DFT results

Calculations on a F_i center in diamond (carbon) (charge state +1, free-carrier scattering neglected, defect concentration 1 × 10²⁰ cm⁻³) with r2SCAN + T-matrix and Boltzmann transport (remark: this method missed its lab check on dopants that give free carriers; rough, as an atom is too loosely held to be harmonic) yield a mean phonon relaxation rate due to defect scattering at 4 THz of 0.21 ns⁻¹, a mean phonon relaxation rate due to defect scattering at 6 THz of 1.0 ns⁻¹, a mean phonon relaxation rate due to defect scattering at 8 THz of 5.9 ns⁻¹, a mean phonon relaxation rate due to defect scattering at 12 THz of 93 ns⁻¹, a mean phonon relaxation rate due to defect scattering at 16 THz of 63 ns⁻¹ and a mean phonon relaxation rate due to defect scattering at 24 THz of 85 ns⁻¹.

With PBEsol (partly with r2SCAN force constants) + T-matrix and Boltzmann transport, we obtain for a B_As center in zinc-blende aluminum arsenide (charge state -2, free-carrier scattering neglected, defect concentration 1 × 10²⁰ cm⁻³) (remark: the same calculation in r2SCAN missed its lab check on dopants that give free carriers; the defect's scattering is probably a little low) a mean phonon relaxation rate due to defect scattering at 0.5 THz of 0.020 ns⁻¹, a mean phonon relaxation rate due to defect scattering at 1 THz of 0.35 ns⁻¹, a mean phonon relaxation rate due to defect scattering at 1.5 THz of 1.8 ns⁻¹, a mean phonon relaxation rate due to defect scattering at 2 THz of 7.9 ns⁻¹, a mean phonon relaxation rate due to defect scattering at 3 THz of 70 ns⁻¹ and a mean phonon relaxation rate due to defect scattering at 4 THz of 110 ns⁻¹.

Calculations on a Pt_Al center in w-aluminum nitride (q = -3, Pt relaxed off-site, no electron–phonon scattering, defect density 1e20 cm⁻³) with PBEsol (partly with r2SCAN force constants) + T-matrix and Boltzmann transport (remark: the same calculation in r2SCAN missed its lab check on dopants that give free carriers; the defect's scattering is probably a little low) yield a mean phonon relaxation rate due to defect scattering at 2 THz of 420 ns⁻¹, a mean phonon relaxation rate due to defect scattering at 3 THz of 230 ns⁻¹, a mean phonon relaxation rate due to defect scattering at 4 THz of 58 ns⁻¹, a mean phonon relaxation rate due to defect scattering at 6 THz of 220 ns⁻¹, a mean phonon relaxation rate due to defect scattering at 8 THz of 210 ns⁻¹ and a mean phonon relaxation rate due to defect scattering at 12 THz of 170 ns⁻¹.

With HSE06 (partly with r2SCAN force constants) + T-matrix and Boltzmann transport, we obtain for a La_In center in zinc-blende indium phosphide (1 × 10²⁰ neutral defects per cubic centimeter) (remark: the same calculation in r2SCAN missed its lab check; from a small supercell, whose images affect the defect strongly) a mean phonon relaxation rate due to defect scattering at 0.5 THz of 0.26 ns⁻¹, a mean phonon relaxation rate due to defect scattering at 1 THz of 13 ns⁻¹, a mean phonon relaxation rate due to defect scattering at 1.5 THz of 110 ns⁻¹, a mean phonon relaxation rate due to defect scattering at 2 THz of 62 ns⁻¹ and a mean phonon relaxation rate due to defect scattering at 3 THz of 31 ns⁻¹.

With PBEsol (partly with r2SCAN force constants) + T-matrix and Boltzmann transport, we obtain for a Ni_Al center in alpha-aluminum oxide (defect conc. 1E20/cm3, q = -1, 2 unpaired e⁻, excl. free-carrier scattering) (remark: the same calculation in r2SCAN missed its lab check on dopants that give free carriers; the defect's scattering is probably a little low; leaves out scattering by the defect's spin or reorientation) a mean phonon relaxation rate due to defect scattering at 2 THz of 0.23 ns⁻¹, a mean phonon relaxation rate due to defect scattering at 3 THz of 1.5 ns⁻¹, a mean phonon relaxation rate due to defect scattering at 4 THz of 7.6 ns⁻¹, a mean phonon relaxation rate due to defect scattering at 6 THz of 110 ns⁻¹, a mean phonon relaxation rate due to defect scattering at 8 THz of 97 ns⁻¹ and a mean phonon relaxation rate due to defect scattering at 12 THz of 96 ns⁻¹.

Calculations on a C_Ga center in cubic gallium phosphide (charge state +1, free-carrier scattering neglected, defect concentration 1 × 10²⁰ cm⁻³) with PBEsol (partly with r2SCAN force constants) + T-matrix and Boltzmann transport (remark: the same calculation in r2SCAN missed its lab check on dopants that give free carriers; the defect's scattering is probably a little low) yield a mean phonon relaxation rate due to defect scattering at 0.5 THz of 0.011 ns⁻¹, a mean phonon relaxation rate due to defect scattering at 1 THz of 0.20 ns⁻¹, a mean phonon relaxation rate due to defect scattering at 1.5 THz of 1.4 ns⁻¹, a mean phonon relaxation rate due to defect scattering at 2 THz of 7.7 ns⁻¹ and a mean phonon relaxation rate due to defect scattering at 3 THz of 52 ns⁻¹.

Calculations on a Na_C center in 4H-silicon carbide (4H phase, 1×10²⁰ cm⁻³ of off-center Na_C(h) in the +3 charge state, akin to a vacancy-interstitial complex, without electron-phonon scattering) with PBEsol (partly with r2SCAN force constants) + T-matrix and Boltzmann transport (remark: the same calculation in r2SCAN missed its lab check on dopants that give free carriers; the defect's scattering is probably a little low; from a small supercell, whose images affect the defect strongly; rough, as a distortion around the defect is nearly unstable) yield a mean phonon relaxation rate due to defect scattering at 2 THz of 4.0 ns⁻¹, a mean phonon relaxation rate due to defect scattering at 3 THz of 370 ns⁻¹, a mean phonon relaxation rate due to defect scattering at 4 THz of 180 ns⁻¹, a mean phonon relaxation rate due to defect scattering at 6 THz of 56 ns⁻¹, a mean phonon relaxation rate due to defect scattering at 8 THz of 160 ns⁻¹ and a mean phonon relaxation rate due to defect scattering at 12 THz of 160 ns⁻¹.

Calculations on a Ge_Be center in wurtzite beryllium oxide (charge state +2, free-carrier scattering neglected, defect concentration 1 × 10²⁰ cm⁻³) with PBEsol (partly with r2SCAN force constants) + T-matrix and Boltzmann transport (remark: the same calculation in r2SCAN missed its lab check on dopants that give free carriers; the defect's scattering is probably a little low) yield a mean phonon relaxation rate due to defect scattering at 3 THz of 6.8 ns⁻¹, a mean phonon relaxation rate due to defect scattering at 4 THz of 56 ns⁻¹, a mean phonon relaxation rate due to defect scattering at 6 THz of 300 ns⁻¹, a mean phonon relaxation rate due to defect scattering at 8 THz of 92 ns⁻¹, a mean phonon relaxation rate due to defect scattering at 12 THz of 91 ns⁻¹ and a mean phonon relaxation rate due to defect scattering at 16 THz of 160 ns⁻¹.